r2SCAN + SOC gives CdHg$_{2}$S$_{3}$ (space group Cc) a valence-band spin-orbit splitting Δ$_{SO}$ of 0.062 eV, a VB spin splitting of 0.00 meV, a k-linear spin-splitting coefficient of the valence band of 0.08 eV Å, a CB spin splitting of 0.00 meV and a coefficient α of the linear-in-k spin splitting in the conduction band of 0.06 eV Å.
r2SCAN + SOC predicts that F$_{6}$RhSc (space group R$\bar{3}$) has a valence-band spin-orbit splitting Δ$_{SO}$ of 0.24 eV, a VB spin splitting of 0.00 meV, a k-linear spin-splitting coefficient of the valence band of 0.00 eV Å, a CB spin splitting of 0.00 meV and a coefficient α of the linear-in-k spin splitting in the conduction band of 0.00 eV Å.